With r2SCAN+rVV10, we obtain for the reaction toluidine → C7H8N* + H* (by N-H scission; toluidine = p-toluidine) on bare Ru(0001) (1.01 nm² cell) a N–H separation at the saddle point for the bond that breaks of 1.45 Å and a lower bound on the saddle-point imaginary frequency of 1332 1/cm.
With r2SCAN+rVV10, we obtain for the etch step *NH + HCl(g) → Cl (on 1 Ga) + *NH-H (HCl splitting its H-Cl bond) on GaN(10-10) surface with one terminal Ga-F bond per top-layer Ga and one terminal N-H bond per top-layer N (cell area 0.99 nm²) a N-H distance at the transition state (a bond that the reaction forms) of 1.22 Å, a chlorine–hydrogen separation in the transition state for the bond that breaks of 1.60 Å and a lower-bound value of the transition structure's imaginary frequency of 481 1/cm.
With r2SCAN+rVV10, we obtain for the reaction N-SiH2(NEt2)* + N → N-SiH2(NEtCHMe)* + NH (hydrogen abstraction by a radical; following N-H* + SiH2(NEt2)2 → N-SiH2(NEt2)* + HNEt2; the grafted Si is bonded to one NH of the surface) on β-Si3N4(0001) functionalized with 6.0 NH2 and 6.0 NH per square nanometer (cell area 1.50 nm²) a saddle-point distance R(N···H) of the bond formed in the reaction of 1.26 Å, a saddle-point distance R(C···H) of the bond broken in the reaction of 1.41 Å and a saddle-point imaginary-mode frequency (lower bound) of 1342 1/cm.
With r2SCAN+rVV10, we obtain for the reaction imidazole → N2C3H3* + H* (by N-H scission) on bare Mo(110) (1.12 nm² cell) a N–H separation at the saddle point for the bond that breaks of 1.38 Å and a lower bound on the saddle-point imaginary frequency of 1437 1/cm.